{"formula": "substitutionally Cl-doped HfS₂ (P-3m1, 1.04% of S sites, 3.1×10²⁰ cm⁻³)", "case": "non-SOC calculation, bulk layered phase, ordered array of charge-neutral dopants, undoped lattice constants from r2SCAN+rVV10", "xc": "LAK on r2SCAN+rVV10 geometries", "remark": "not checked against measurements", "number of free electrons per dopant": 1}
{"formula": "anatase TiO2 (I41/amd) with H on 3.12% of the O sites (1.8×10²¹ cm⁻³)", "case": "periodic array of neutral dopants, at the undoped r2SCAN lattice, no spin-orbit coupling", "xc": "LAK on r2SCAN geometries", "remark": "not checked against measurements", "number of free electrons per dopant": 1}
{"formula": "BP (F-43m) with a substitutional tin concentration of 1.3×10²¹ cm⁻³ (3.12% of the boron sublattice)", "case": "neutral dopants in a periodic supercell, undoped r2SCAN lattice parameters, without SOC", "xc": "TASK on r2SCAN geometries", "remark": "not checked against measurements", "number of free electrons per dopant": 1}
{"formula": "Br-doped In₂O₃ (Ia-3, 9.5×10²⁰ cm⁻³, 2.08% of O sites substituted)", "case": "neutral dopants in a periodic supercell, undoped r2SCAN lattice parameters, without SOC", "xc": "TASK on r2SCAN geometries", "remark": "not checked against measurements", "number of free electrons per dopant": 1}
{"formula": "AlP (F-43m) at a substitutional Se doping level of 7.6×10²⁰ cm⁻³ (P-site dopant fraction x = 3.12%)", "case": "neutral dopants in a periodic supercell, undoped r2SCAN lattice parameters, without SOC", "xc": "TASK on r2SCAN geometries", "remark": "not checked against measurements", "number of free electrons per dopant": 1}
{"formula": "InGaZnO₄:Ti (R3m, 25% substitution on the Zn site, [Ti] = 3.1×10²¹ cm⁻³)", "case": "layered Ga/Zn ordering, periodically repeated neutral impurities of C_s symmetry, r2SCAN lattice of the pure host crystal, spin-orbit coupling not included", "xc": "HSE06 on r2SCAN geometries", "remark": "not checked against measurements; another form is close in energy, and other methods may prefer it; one dopant per cell can't show mixed charge states", "number of free electrons per dopant": 1}
{"formula": "AlP (F-43m) at a substitutional Te doping level of 7.6×10²⁰ cm⁻³ (P-site dopant fraction x = 3.12%)", "case": "neutral dopants in a periodic supercell, undoped r2SCAN lattice parameters, without SOC", "xc": "TASK on r2SCAN geometries", "remark": "not checked against measurements", "number of free electrons per dopant": 1}
{"formula": "Mo-doped In₂O₃ (Ia-3, 4.8×10²⁰ cm⁻³, 1.56% of In sites substituted)", "case": "periodic supercell, dopant charge state q = 0, site next to 6 O, undoped r2SCAN cell parameters, site point group -3, SOC not included", "xc": "TASK on r2SCAN geometries", "remark": "not checked against measurements; another form is close in energy, and other methods may prefer it; one dopant per cell can't show mixed charge states; dopant states pin the Fermi level, so the carrier count is an estimate", "number of free electrons per dopant": 0.09}
{"formula": "Ge-doped InN (P63mc, 6.25% of In sites substituted, 2.0×10²¹ cm⁻³)", "case": "neutral dopants in a periodic supercell, undoped r2SCAN lattice parameters, without SOC", "xc": "r²SCAN", "remark": "not checked against measurements", "number of free electrons per dopant": 1}
{"formula": "CdTe (F-43m) at a substitutional Al doping level of 9.0×10²⁰ cm⁻³ (Cd-site dopant fraction x = 6.25%)", "case": "periodic doping, neutral charge state, lattice vectors held at pristine r2SCAN+rVV10 values, SOC off", "xc": "r²SCAN", "remark": "not checked against measurements", "number of free electrons per dopant": 1}
{"formula": "Zn2SnO4 (P4122) with Sb on 3.12% of the Zn sites (7.7×10²⁰ cm⁻³)", "case": "periodic array of neutral dopants, site beside 4 O, at the undoped r2SCAN lattice, site symmetry 2, no spin-orbit coupling", "xc": "TASK on r2SCAN geometries", "remark": "not checked against measurements; one dopant per cell can't show mixed charge states", "number of free electrons per dopant": 1}
{"formula": "InSb (F-43m) at a substitutional Te doping level of 9.0×10²⁰ cm⁻³ (Sb-site dopant fraction x = 6.25%)", "case": "periodic doping, neutral charge state, lattice vectors held at pristine r2SCAN+rVV10 values, SOC off", "xc": "r²SCAN", "remark": "not checked against measurements", "number of free electrons per dopant": 1}
{"formula": "InSb (F-43m) with Ge on 3.12% of the In sites (4.5×10²⁰ cm⁻³)", "case": "periodic array of neutral dopants, at the undoped r2SCAN+rVV10 lattice, no spin-orbit coupling", "xc": "TASK on r2SCAN geometries", "remark": "not checked against measurements", "number of free electrons per dopant": 1}
{"formula": "aluminum-doped cubic ZnS (space group F-43m), 6.25% Zn-site substitution, 1.6×10²¹ cm⁻³", "case": "neutral dopants in a periodic supercell, undoped r2SCAN lattice parameters, without SOC", "xc": "r²SCAN", "remark": "not checked against measurements", "number of free electrons per dopant": 1}
{"formula": "CdTe (F-43m) with Br on 6.25% of the Te sites (9.0×10²⁰ cm⁻³)", "case": "periodic array of neutral dopants, at the undoped r2SCAN+rVV10 lattice, no spin-orbit coupling", "xc": "TASK on r2SCAN geometries", "remark": "not checked against measurements", "number of free electrons per dopant": 1}
{"formula": "CdTe (F-43m) at a substitutional I doping level of 9.0×10²⁰ cm⁻³ (Te-site dopant fraction x = 6.25%)", "case": "periodic doping, neutral charge state, lattice vectors held at pristine r2SCAN+rVV10 values, SOC off", "xc": "TASK on r2SCAN geometries", "remark": "not checked against measurements", "number of free electrons per dopant": 1}
{"formula": "γ-InSe (R3m) with Cl on 3.12% of the Se sites (5.3×10²⁰ cm⁻³)", "case": "bulk layered crystal, periodic array of neutral dopants, site beside 3 In (in its layer's upper half, along z), at the undoped r2SCAN+rVV10 lattice, no spin-orbit coupling", "xc": "r2SCAN on r2SCAN+rVV10 geometries", "remark": "not checked against measurements", "number of free electrons per dopant": 1}
{"formula": "O-doped AlN (P63mc, 2.78% of N sites substituted, 1.3×10²¹ cm⁻³)", "case": "neutral dopants in a periodic supercell, undoped r2SCAN lattice parameters, without SOC", "xc": "r²SCAN", "remark": "not checked against measurements", "number of free electrons per dopant": 1}
{"formula": "GaP (F-43m) with Si on 6.25% of the Ga sites (1.5×10²¹ cm⁻³)", "case": "periodic array of neutral dopants, at the undoped r2SCAN lattice, no spin-orbit coupling", "xc": "LAK on r2SCAN geometries", "remark": "not checked against measurements", "number of free electrons per dopant": 1}
{"formula": "Hf-doped ZnO (P63mc, 6.25% of Zn sites substituted, 2.6×10²¹ cm⁻³)", "case": "ordered neutral dopants, r2SCAN lattice parameters of the pristine host, site symmetry 3m, spin-orbit coupling neglected", "xc": "r²SCAN", "remark": "not checked against measurements; another form is close in energy, and other methods may prefer it", "number of free electrons per dopant": 2}
{"formula": "AlAs (F-43m) with Si on 3.12% of the Al sites (6.8×10²⁰ cm⁻³)", "case": "periodic array of neutral dopants, at the undoped r2SCAN lattice, no spin-orbit coupling", "xc": "LAK on r2SCAN geometries", "remark": "not checked against measurements", "number of free electrons per dopant": 1}
{"formula": "MgZnO₂ (Pmc21) with 6.25% of the Zn sites occupied by Si (1.3×10²¹ cm⁻³)", "case": "atomically ordered alloy, neutral dopants on a regular lattice, r2SCAN cell of the dopant-free crystal, SOC off", "xc": "r²SCAN", "remark": "not checked against measurements", "number of free electrons per dopant": 2}
{"formula": "InGaZnO₄:Sb (R3m, 25% substitution on the Zn site, [Sb] = 3.1×10²¹ cm⁻³)", "case": "Ga/Zn layered crystal (distinct Ga and Zn layers), neutral dopant superlattice, pristine r2SCAN lattice constants, dopant site symmetry 1, without spin-orbit coupling", "xc": "LAK on r2SCAN geometries", "remark": "not checked against measurements; the host is distorted throughout the cell; another form is close in energy, and other methods may prefer it; one dopant per cell can't show mixed charge states", "number of free electrons per dopant": 1}
{"formula": "InGaZnO₄:Ta (R3m) at a doping concentration of 4.9×10²⁰ cm⁻³ (4% of Ga replaced)", "case": "Ga and Zn on separate crystal planes, periodically arranged neutral dopants, cell fixed to the undoped r2SCAN one, spin-orbit interaction omitted", "xc": "r²SCAN", "remark": "not checked against measurements", "number of free electrons per dopant": 2}
{"formula": "Zn2SnO4 (P4122) with Cl on 3.12% of the O sites (1.5×10²¹ cm⁻³)", "case": "periodic array of neutral dopants, site beside 3 Zn and 1 Sn, at the undoped r2SCAN lattice, site symmetry 1, no spin-orbit coupling", "xc": "HSE06 on r2SCAN geometries", "remark": "not checked against measurements", "number of free electrons per dopant": 1, "calculated band gap of the undoped host [eV]": 3.226}
{"formula": "GaAlAs₂ (P-4m2) with a substitutional Si concentration of 6.8×10²⁰/cm³ (6.25% of Ga lattice sites)", "case": "atomically ordered alloy, neutral dopants on a regular lattice, r2SCAN cell of the dopant-free crystal, SOC off", "xc": "TASK on r2SCAN geometries", "remark": "not checked against measurements", "number of free electrons per dopant": 1}
{"formula": "F-doped rutile GeO₂ (P42/mnm) with 2.08% of the O sites substituted (1.5×10²¹ cm⁻³)", "case": "neutral dopants in a periodic supercell, undoped r2SCAN lattice parameters, without SOC", "xc": "TASK on r2SCAN geometries", "remark": "not checked against measurements", "number of free electrons per dopant": 1}
{"formula": "anatase-phase TiO₂ (space group I41/amd) with 6.25% of the Ti atoms replaced by W (1.8×10²¹ cm⁻³)", "case": "neutral dopants in a periodic supercell, undoped r2SCAN lattice parameters, without SOC", "xc": "r²SCAN", "remark": "not checked against measurements", "number of free electrons per dopant": 2}
{"formula": "InSb (F-43m) at a substitutional Te doping level of 2.3×10²⁰ cm⁻³ (Sb-site dopant fraction x = 1.56%)", "case": "periodic doping, neutral charge state, lattice vectors held at pristine r2SCAN+rVV10 values, SOC off", "xc": "TASK on r2SCAN geometries", "remark": "not checked against measurements", "number of free electrons per dopant": 1}
{"formula": "antimony-doped anatase TiO₂ (I41/amd), 1.56% Ti-site substitution, 4.6×10²⁰ cm⁻³", "case": "neutral dopants in a periodic supercell, undoped r2SCAN lattice parameters, without SOC", "xc": "TASK on r2SCAN geometries", "remark": "not checked against measurements", "number of free electrons per dopant": 1}